Computed values

According to binary-encounter-Bethe (BEB) theory on Hartree-Fock orbitals with an ωB97M-V threshold, gaseous WF3(NH2) (name: amidotrifluorotungsten) (remark: not checked against measurements; Hartree-Fock's electronic state may differ from DFT's) has a peak total electron-impact ionisation cross-section of 9.17 Å² and an electron kinetic energy at the ionisation cross-section peak (E_peak) of 101 eV.
At the harmonic transition-state theory on optB88-vdW//rev-vdW-DF2 level, the reaction Mo((CH3)3CN)2(N(CH3)2)2* → Mo((CH3)3CN)2(N(CH3)2)* + N(CH3)2* on Mo(110) (remark: the same calculation in rev-vdW-DF2 missed its lab check on barriers) shows a log10 of the forward rate coefficient in s⁻¹ at 200 °C of 6.1, a log10 of the forward rate coefficient in s⁻¹ at 300 °C of 7.4, a log10 of the forward rate coefficient in s⁻¹ at 400 °C of 8.3, a log10 of the reverse rate constant in s⁻¹ at 300 °C, per site at unit coverages of -2.3 and a log₁₀ of the surface reaction probability per collision from the gas phase at 300 °C of 0.0.
At the RPBE on rescaled r2SCAN geometries level, an unsupported 0.7-nm-thick nanosheet with (10-10) faces, made of Ru (space group P63/mmc, No. 194) (6-atomic-layer film, two Ru-terminated surfaces, each with a first interlayer distance of 0.78 Å as cleaved, 8.7 H adatoms per nm² in an ordered array on the upper one) (remark: not checked against measurements) shows a surface binding energy per adsorbed H atom with respect to ½ H2 (negative if favourable, not ZPE-corrected) of -0.48 eV.
According to transition-state theory on optB88-vdW//r2SCAN+rVV10, MoCl5 adsorbed on dried amorphous SiO2 surface exposing strained Si sites (free OH density 1.4 nm⁻²) (1.45 nm² surface unit cell, gas-phase pressure of 10 Pa) (remark: not checked against measurements; one patch of a glass that a learned potential made; the slab has a lower form) has a lg θ_eq for molecular adsorption at 250 °C, with no reactions considered of -5.3.
At the ωB97M-V/SMD//B3LYP-D4 level, the reaction CH3C(O)OOH + GeH(GeH3)(SiH3)2 → CH3COOH + GeH(GeH3)(SiH3)(OSiH3) in aqueous solution (1 M undissociated species in pure water, implicit solvent only) (remark: checked against only a few measurements) shows a free energy of reaction ΔG_r (T = 25 °C) of -416.0 kJ mol⁻¹ and a ΔE_elec of reaction of -420.8 kJ mol⁻¹.
At the RPBE//rev-vdW-DF2 level, the reaction Rh(cyclo[CCH2CH2CHCHCH2CH2CH])(EtCp)* → Rh(EtCp)* + cyclo[CCH2CH2CHCHCH2CH2CH]* on Rh(211) (remark: this method puts whole depositions too far uphill) shows a reaction energy with each species adsorbed separately of -1.07 eV.
According to PBE0-D3(BJ)/SMD//B3LYP-D4, aqueous-phase scission by HF of the phosphorus–oxygen bond in PO(OH)2-OSi(OH)3 (a cluster representing phosphorus-doped silica glass) (3 added explicit waters, c(etchant) = 1 mol/L, along the associative path) (remark: this method missed its lab check) has a Gibbs free energy barrier at 25 °C (largest rise from the reactants or any preceding minimum) of 113.0 kJ mol⁻¹ and a decadic logarithm of the Eyring–Polanyi rate per bond in s⁻¹ at 25 °C with etchant at 1 mol dm⁻³ of -7.0.
According to HSE06 on r2SCAN+rVV10 geometries, tetragonal (P42/nmc) ZrO2 with Ce on 12.5% of the cation sites, with the dopants filling adjacent cation planes in turn, normal to the polar phase's b axis (stress-free, Zr28Ce4O64 cell) (remark: not checked against measurements) has a theoretical band gap (counting any defect levels) of 4.12 eV.
At the optB88-vdW//r2SCAN+rVV10 level, the reaction O-H* + MoO2Cl2 → O-MoO2Cl* + HCl at a full inhibitor layer of acetylacetone (enol) (bound by Hacac + OH* → C5H7O2* + H2O; 3.6 per nm²), less one molecule per cell, on non-crystalline Al2O3 with 7.2 surface OH groups per square nanometer (simulation cell cross-section 1.11 nm²) (remark: not checked against measurements; one patch of a glass that a learned potential made; the slab has a lower form; the top may be a constrained point on the way into the layer) shows an E_TS relative to the separated reactants of -0.23 eV.
At the HSE06 on r2SCAN geometries level, a Zn atom (bonded to 5 O; 3.49 Å from the defect) at an O vacancy (charge +2; the missing O was bonded to 2 Ga and 1 Zn; nearest metals Ga at 2.3 Å, Zn at 2.7 Å, Ga at 3.2 Å, Ga at 3.4 Å and Zn at 3.5 Å) in amorphous 1:3:2 indium-gallium-zinc oxide (remark: such values missed their lab check; a learned potential made the glass) shows a nuclear quadrupole coupling constant C_Q of ⁶⁷Zn of 9.3 MHz.
At the r2SCAN+rVV10 level, the ligand transfer O* + Hhfac → O-H* + hfac*, which hands hfac to a top Cu atom (originally bonded to 1 O) on bare (111) facet of Cu2O (1.24 nm^2 surface supercell) shows an equilibrium length of the newly formed O-Cu bond in the optimized product structure of 1.83 Å and an equilibrium length of the newly formed H-O bond in the optimized product structure of 1.04 Å.
According to ωB97M-V/C-PCM//B3LYP-D4, the aqueous cleavage of the Si-N bond of SiF3-NHSiH3 (a cluster model of silicon nitride) by OH⁻ with N(CH3)4⁺ (3 further explicit waters, etchant at 1 mol/L, its parts already together, associative path) (remark: this method missed its lab check; ωB97M-V's Si-N barriers are far below those from measured etch rates) has a Gibbs free energy barrier at 25 °C (largest rise from the reactants or any preceding minimum) of 65.9 kJ mol⁻¹ and a log10 of the pseudo-first-order Eyring rate constant per bond in s⁻¹ at 25 °C and 1 mol/L preassociated etchant of 1.2.